First-principles data

Vanadium (V, which isn't a vacancy) on Ge's site in cristobalite-like GeSe2 in I-42d (with the pure elements as reservoirs) was studied in rev-vdW-DF2 with HSE06 band edges (remark: not checked against measurements), where its formation energy with Fermi level in mid gap equals -0.55 eV and its most stable charge with Fermi level in mid gap equals 0.00 e. Within r²SCAN with semicore states, an In atom (bonded to 6 O at 2.06 to 2.36 Å) in amorphous InGaZnO4 of low density (5.53 g/cm³) (defect-free, quenched sample 8) (remark: such values missed their lab check, which had only other elements; a learned potential made the glass) is found to have a quadrupole coupling C_Q of ¹¹⁵In of 220 MHz. Within HSE06+rVV10 on r²SCAN+rVV10 geometries, single Pd adatom on a free-standing pristine 1H-MoTe₂ monolayer (remark: the same calculation in r2SCAN+rVV10 missed its lab check) is found to have a binding energy (at its deepest site, against the free atom, positive if bound) of 2.51 eV and an energy relative to the free atom (at the transition state for passing through) of -1.46 eV. Within PBEsol + Boltzmann transport with a constant mean free path, Y₅Pt₃ in No. 193 (relaxed using the r2SCAN functional) (remark: the same calculation in r2SCAN missed its lab check; the mean Hall coefficient's sign depends on the scattering that is assumed; so anisotropic that a polycrystal's value can lie far from the mean) is found to have an apparent carrier density from the size of the mean Hall coefficient at 295 K of 19.9 ×10²² cm⁻³ and a Hall mobility at 295 K per nm of mean free path of 0.152 cm²/(V s). The reaction P=O + NH3 → P(NH2)-OH of one molecule with one P=O bond in B/P co-doped amorphous silica (3 B and 2 P per 14 Si, Si₂₈B₆P₄O₇₅ supercell) (at one 1.45 Å bond picked for a low transition state, with the attacked P bonded to O at 1.45, O at 1.56, O at 1.57 and O at 1.58 Å, and the double bond's O to P at 1.45 Å, the 2nd of 2 such) was studied in transition-state theory on r²SCAN+rVV10 (remark: not checked against measurements; the glass is a bond-switching model; no tunnelling or back reaction), where its log10 of the prefactor in s⁻¹ (including the zero-point term, 25 °C) equals 12.9, its log10 of the rate constant in s⁻¹ (once the molecule is beside the bond, 400 °C) equals 1.3, its log10 of the rate per bond in s⁻¹ (in equilibrium with the gas at 1 bar, 400 °C) equals -2.1, its log10 of the prefactor in s⁻¹ (including the zero-point term, 400 °C) equals 11.9, its log10 of the rate constant in s⁻¹ (once the molecule is beside the bond, 900 °C) equals 5.5 and its log10 of the rate per bond in s⁻¹ (in equilibrium with the gas at 1 bar, 900 °C) equals 1.2. gaseous B(OEt) (name: ethoxoboron) was studied in ωB97M-V without VV10//ωB97X-D3(BJ) (remark: not checked against measurements), where its mean static electronic polarizability equals 7.39 Å³. HfCl4 adsorbed on amorphous SiO2 with 4.1 Si-CH3 per nm² (coverage 0.69 per nm², intact) was studied in RPA@PBEsol//r²SCAN+rVV10 (remark: not checked against measurements; one small patch, and a learned potential made the glass; at best metastable, as a reacted form is lower in r2SCAN+rVV10), where its adsorption energy (negative if bound) equals -0.75 eV. A Zn atom (bonded to 4 O; 2.33 Å from the defect) at interstitial H (charge -1; as a hydroxyl; nearest metals Zn at 2.3 Å, In at 2.6 Å, In at 2.8 Å, Zn at 2.9 Å and In at 2.9 Å) in amorphous In-Ga-Zn-O (In:Ga:Zn = 5:1:6) was studied in r²SCAN (remark: not checked against measurements; a learned potential made the glass; it may ionize in a larger cell; metals trap two of the electrons, and in HSE06 such forms are almost never as stable as charge +1; without the cell's charged background, about 0.2 eV higher per unit of positive charge; with the core hole its sign may differ), where its initial-state Zn 1s binding-energy shift (relative to its element's mean in the defect-free film) equals 0.16 eV and its initial-state Zn 1s binding-energy shift (relative to the same atom without the defect) equals 0.01 eV. Mo (molybdenum) in No. 229 (stretched along [111], otherwise unconstrained) was studied in r²SCAN, where its true tensile stress (at 1% tensile strain) equals 2.58 GPa, its true tensile stress (at 2.5% tensile strain) equals 6.25 GPa, its true tensile stress (at 5% tensile strain) equals 11.6 GPa, its true tensile stress (at 7.5% tensile strain) equals 16.1 GPa, its true tensile stress (at 10% tensile strain) equals 19.5 GPa and its true tensile stress (at 12.5% tensile strain) equals 22.0 GPa. the reaction H2O* + Cl* → HCl* + OH* on Co/Si-terminated CoSi2(110) was studied in r²SCAN+rVV10//rev-vdW-DF2 (remark: the same calculation in rev-vdW-DF2 missed its lab check), where its activation barrier from the separately adsorbed reactants equals 0.46 eV. Within r²SCAN-D4//ωB97X-D3(BJ), gaseous FeCl2(CO)4 (name: tetracarbonyldichloroiron) is found to have an electronic energy of the quintet relative to the singlet of 1.65 eV. Within rev-vdW-DF2, Ir(CH3C(O)CC(CH3)O)(CO)2 adsorbed on Ir(111) precovered with 5.6 CO per nm² (surface cell area 1.61 nm²) is found to have a net Bader charge on the adsorbate of -0.10 e, a work function change on adsorption of -0.57 eV and a highest harmonic wavenumber of the adsorbate of 3055 cm-1. A Cl atom (in Cl2Mo; bonded to Mo, and to W of the surface; one of 2 alike) of reacted MoCl5 (split into Cl2Mo (on W) and 3 × Cl (on W)) on pristine tungsten (110) substrate (at a coverage of 0.88/nm²) was studied in r²SCAN ΔSCF on r²SCAN+rVV10 geometries (remark: its lab check passed, but had no case like this; other products may be lower), where its core-level Cl 2p3/2 binding energy (from the Fermi level, calibrated to one measured line) equals 198.93 eV. Within PBEsol at r²SCAN's lattice, interstitial N (Nᵢ) in HfZrO₄ (HZO) in No. 7 (polar orthorhombic phase, Hf and Zr in alternate (001) planes, charge +1, C1 symmetry, local vibrational mode: the only one) (remark: its lab check passed, but had no case like this) is found to have a harmonic wavenumber of 1003 cm-1. Within ωB97M-V//ωB97X-D3(BJ), gaseous GeMe2(NMe2) (name: (dimethylamido)dimethylgermanium) is found to have a Ge 4p share of the orbital emptied by vertical ionization of 44 %, a N 2p share of the orbital emptied by vertical ionization of 20 %, a Ge 4s share of the orbital emptied by vertical ionization of 13 %, a C 2p share of the orbital emptied by vertical ionization of 9 %, a H 1s share of the orbital emptied by vertical ionization of 9 % and a root-mean-square radius of the orbital emptied by vertical ionization of 2.0 Å. Within HSE06, w-AlN:La with La at 25% of cation sites, located in every other (0001) cation plane (fully relaxed Al₃₆La₁₂N₄₈ supercell, single-domain) (remark: not checked against measurements) is found to have a piezoelectric constant e33 of 0.70 C/m², a piezoelectric constant e31 of -0.39 C/m², a piezoelectric constant e15 of -0.62 C/m² and a piezoelectric constant e31,f of a clamped film of -0.63 C/m². Within PBE0-D3(BJ) on r²SCAN+rVV10 geometries, non-crystalline SiC hydrogenated to 42 at.% H (cell formula Si₄₀C₄₄H₆₀) (cell size: 144 atoms, number of cells: 5) (remark: the glass is a bond-switching model) is found to have a theoretical median gap at Γ with tail states of 4.47 eV. the gas-phase DEA reaction H₂O₂ + e⁻ → HO₂ + H⁻ (parent molecule: hydrogen peroxide) was studied in ωB97M-V//ωB97X-D3(BJ) (remark: not checked against measurements), where its thermochemical threshold energy at 0 K equals 2.82 eV. Within ωB97M(2)//PBE0-D3(BJ), the gas-phase reaction Pd(C5Me5)2 → Pd(C5Me5) + C5Me5 (remark: not checked against measurements; far from the other functionals; a ground state's spin is unsure) is found to have a bond dissociation enthalpy at 298 K of 301.9 kJ/mol. A C atom (bonded to 3 H and Si; one of 3 alike) of intact adsorbed SiMe3(OMe) on amorphous HfO₂ with 6.7 OH groups/nm² (at a coverage of 0.84/nm²) was studied in r²SCAN ΔSCF on r²SCAN+rVV10 geometries (remark: its lab check passed, but had no case like this; one small patch, and a learned potential made the glass), where its core-level C 1s binding energy (from the vacuum level of the adsorbate-free surface, calibrated to one measured line) equals 288.98 eV. Within optB88-vdW//rev-vdW-DF2, (CH₃)₃CNH₂* dissociation to (CH₃)₃CNH* and H* on the Mo/N termination of β-Mo₂N(001) (remark: not checked against measurements) is found to have a reaction energy (each species adsorbed separately) of -0.18 eV. gaseous MoCl2(CO)3 (name: tricarbonyldichloromolybdenum) was studied in binary-encounter-Bethe (BEB) theory on Hartree-Fock orbitals with an ωB97M-V threshold (remark: not checked against measurements; Hartree-Fock's electronic state may differ from DFT's; a ground state's spin is unsure), where its total electron-impact ionization cross section at 10 eV equals 0.179 Å², its total electron-impact ionization cross section at 12 eV equals 0.668 Å², its total electron-impact ionization cross section at 15 eV equals 2.23 Å², its total electron-impact ionization cross section at 20 eV equals 5.45 Å², its total electron-impact ionization cross section at 30 eV equals 11.0 Å² and its total electron-impact ionization cross section at 50 eV equals 16.1 Å². R3m InGaZnO₄ with 2.78% of the O atoms replaced by H (1.4×10²¹ cm⁻³) (crystal with Ga and Zn in separate layers, periodic array of neutral dopants, site beside 1 Ga and 3 Zn, at the undoped r2SCAN lattice, site symmetry m, no spin-orbit coupling) was studied in r²SCAN (remark: not checked against measurements), where its number of free electrons per dopant equals 1. Within ωB97M-V/SMD//B3LYP-D4 with no outer waters, aqueous [Mn(OH)(H2O)5]²⁺ (octahedral, quintet) is found to have a Wiberg bond order from Mn to hydroxide of 0.82, a lowest Wiberg bond order from Mn to water of 0.20 and a highest Wiberg bond order from Mn to water of 0.26.